When NiAs-type CrSb is calculated with r2SCAN, the modulus of the Cr atomic spin moment with SO coupling is 3.24 Bohr magnetons. We ran r2SCAN on cubic Co₂NbSn and found that its modulus of the Co atomic spin moment with SO coupling is 1.44 Bohr magnetons, its modulus of the Nb atomic spin moment with SO coupling is 0.20 Bohr magnetons and its total spin moment (SOC included) is 2.99 μB per formula unit. When CaYbFeN₂ (C2/m) is calculated with r2SCAN, the modulus of the Yb atomic spin moment with SO coupling is 0.24 Bohr magnetons and the modulus of the Fe atomic spin moment with SO coupling is 2.61 Bohr magnetons. We ran r2SCAN on LaCo₂SnN (Cmcm) and found that its modulus of the Co atomic spin moment with SO coupling is 1.11 Bohr magnetons. When CsTiSn₂Cl₈ (P-1) is calculated with r2SCAN+U+rVV10, the modulus of the Ti atomic spin moment with SO coupling is 0.81 Bohr magnetons and the total spin moment (SOC included) is 1.00 μB per formula unit. We ran r2SCAN+rVV10 on Li₂CdPuCl₈ (P2/m) and found that its modulus of the Pu atomic spin moment with SO coupling is 3.66 Bohr magnetons and its total spin moment (SOC included) is 3.84 μB per formula unit. When Na₃Pb₂TcO₆ (C2/m) is calculated with r2SCAN, the modulus of the Tc atomic spin moment with SO coupling is 1.29 Bohr magnetons and the total spin moment (SOC included) is 1.98 μB per formula unit. When MnSb₄Se₇ (C2/m) is calculated with r2SCAN+rVV10, the modulus of the Mn atomic spin moment with SO coupling is 4.31 Bohr magnetons. When Ra₃MnThS₆ (R-3c) is calculated with r2SCAN+rVV10, the modulus of the Mn atomic spin moment with SO coupling is 4.36 Bohr magnetons. We ran r2SCAN+U on NaBiCo₂F₈ (Cmmm) and found that its modulus of the Co atomic spin moment with SO coupling is 2.63 Bohr magnetons. We ran r2SCAN on AgAuBr₂F₃ (P-1) and found that its modulus of the Ag atomic spin moment with SO coupling is 0.21 Bohr magnetons. We ran r2SCAN on La6OsO12 (R-3) and found that its modulus of the Os atomic spin moment with SO coupling is 0.85 Bohr magnetons and its total spin moment (SOC included) is 1.90 μB per formula unit.